DFT results

hexagonal wurtzite CdSe (P6₃mc) containing 4.9×10²⁰ In per cm³ on Cd sites, 2.78% of them (periodic array of neutral dopants, at the undoped r2SCAN+rVV10 lattice, no spin-orbit coupling) was studied in TASK on r2SCAN geometries (remark: not checked against measurements), where its number of free electrons per dopant equals 1.